DFT results

Cu (Fm-3m), interstitial H paired with Cl substituting for Cu, 108-atom host supercell by r²SCAN -> Cl–H distance in the lowest-energy configuration found 2.46 Å
transition structure for RhH₂Cl(CO)₃ formation from RhH(CO)₃ and HCl by gas-phase oxidative addition, singlet-state reaction by ωB97X-D3(BJ) -> breaking Cl–H bond length 1.62 Å, order of the breaking chlorine-hydrogen bond from Mayer analysis 0.42, incipient Rh–Cl bond distance 2.47 Å, Mayer bond order of the forming Rh-Cl bond 0.58, incipient Rh–H bond distance 1.65 Å, Mayer bond order of the forming Rh-H bond 0.49
gas-phase oxidative addition Ru(C2H5)Cp(CO) + HCl → RuH(C2H5)CpCl(CO) by ωB97X-D3(BJ) (remark: a species has a lower, rearranged form) -> Cl···H separation in the product after cleavage of this bond 2.42 Å, Mayer bond order between the formerly bonded Cl and H atoms in the product 0.00, new Ru–Cl bond length in the product 2.37 Å, BO_Mayer(Ru–Cl) of the new bond in the product 0.86, new Ru–H bond length in the product 1.57 Å, BO_Mayer(Ru–H) of the new bond in the product 0.77
gas-phase oxidative addition Rh(C2H4)(acac) + HCl → RhH(C2H4)(acac)Cl, acac: acetylacetonate by ωB97X-D3(BJ) (remark: a species has a lower, rearranged form) -> Cl···H separation in the product after cleavage of this bond 2.73 Å, Mayer bond order between the formerly bonded Cl and H atoms in the product 0.00, new Rh–Cl bond length in the product 2.28 Å, BO_Mayer(Rh–Cl) of the new bond in the product 0.91, new Rh–H bond length in the product 1.48 Å, BO_Mayer(Rh–H) of the new bond in the product 0.94
oxidative addition reaction Ru(C₆H₆) + HCl → RuH(C₆H₆)Cl in the gas phase by ωB97X-D3(BJ) -> Cl···H separation in the product after cleavage of this bond 2.72 Å, Mayer bond order between the formerly bonded Cl and H atoms in the product 0.00, new Ru–Cl bond length in the product 2.27 Å, BO_Mayer(Ru–Cl) of the new bond in the product 0.90, new Ru–H bond length in the product 1.59 Å, BO_Mayer(Ru–H) of the new bond in the product 0.92
intermediate of the gas-phase oxidative addition Ru(dmbd)(CO)2 + HCl → RuH(dmbd)Cl(CO)2, singlet, with both the old and the new bonds; dmbd: 2,3-dimethylbutadiene by ωB97X-D3(BJ) -> r(Cl–H) of the scissile bond 1.35 Å, MBO of the Cl–H bond that breaks in the reaction 0.77, Ru–Cl separation for the bond created by the reaction 2.67 Å, Mayer bond order of the new Ru–Cl bond made by the reaction 0.35, Ru–H separation for the bond created by the reaction 1.98 Å, Mayer bond order of the new Ru–H bond made by the reaction 0.17
reactant complex of the gas-phase oxidative addition Ru(CH3)Cp(CO) + HCl → RuH(CH3)CpCl(CO), singlet spin state by ωB97X-D3(BJ) -> r(Cl–H) of the scissile bond 1.29 Å, MBO of the Cl–H bond that breaks in the reaction 0.93, Ru–Cl separation for the bond created by the reaction 2.43 Å, Mayer bond order of the new Ru–Cl bond made by the reaction 0.44, Ru–H separation for the bond created by the reaction 2.98 Å, Mayer bond order of the new Ru–H bond made by the reaction 0.00
the gas-phase oxidative addition RhCl3 + HCl → RhHCl4 by ωB97X-D3(BJ) (remark: a species has a lower, rearranged form) -> Cl···H separation in the product after cleavage of this bond 2.82 Å, Mayer bond order between the formerly bonded Cl and H atoms in the product 0.00, new Rh–Cl bond length in the product 2.34 Å, BO_Mayer(Rh–Cl) of the new bond in the product 0.61, new Rh–H bond length in the product 1.48 Å, BO_Mayer(Rh–H) of the new bond in the product 0.92